Computed values

crystal & space group & system & theory & remark & result \\
\hline
AlCo₂V₃TiB₁₂ & Imm2 & compare: mixture & LDA & - & volume in the local-density approximation 7.64 Å³ per atom; energy of formation ΔE_f (DFT-LDA) -0.672 eV atom⁻¹ \\
Cu₂TaSrAs₃ & C2 & - & r2SCAN & - & average volume per atom 22.7 Å³ per atom \\
Ru₆BaO₁₂ & P4/n & - & r2SCAN & - & net spin moment 0.00 μB per atom \\
Li₆O₄ & C2/m & - & r2SCAN & - & average volume per atom 8.3 Å³ per atom \\
Mn₅Si₃N₈ & P4̄ & - & r2SCAN & - & net spin moment 0.19 μB per atom \\
Mg3B2N4 & I-4 & - & r2SCAN & - & calculated smallest direct gap 4.03 eV \\
VRuLi₂O₆ & Pc & - & r2SCAN & - & density 4.57 g/cm3; decomposition energy ΔE_d (compound minus competing phases) 39 meV atom⁻¹; cohesive energy 5.10 eV atom⁻¹ \\
TlRbI₄ & Pnna & - & HSE06 & - & calculated smallest direct gap 2.35 eV; density 4.32 g/cm3; decomposition energy ΔE_d (compound minus competing phases) -4 meV atom⁻¹ \\
CrNaSe₂ & R3̄m & (101̄4) facet & r2SCAN & - & surface energy σ 0.45 J m⁻² \\
Fe32AsSe8S23 & Cm & - & r2SCAN & - & density 4.15 g/cm3; decomposition energy ΔE_d (compound minus competing phases) 10 meV atom⁻¹; cohesive energy 4.25 eV atom⁻¹; density of states at the Fermi level 0.13 per eV per atom \\
Mn₃Ti₂Zr₃ & R3̄m & - & r2SCAN & - & average volume per atom 17.8 Å³ per atom \\
Ta₂SrH₆ & Fd3̄m & - & r2SCAN & - & calculated band gap 0.00 eV \\
SrRu₂SiBi₂ & P2₁/m & - & r2SCAN & - & ΔH_f -0.48 eV atom⁻¹ \\
HfAlC & Pmma & - & r2SCAN & - & ΔH_f -0.69 eV atom⁻¹ \\
PtY₂O₅ & Immm & - & r2SCAN & without spin-orbit coupling & calculated band gap 0.00 eV \\
Ta2MoO7 & C2/c & - & r2SCAN+U+rVV10 & - & ΔH_f -2.83 eV atom⁻¹ \\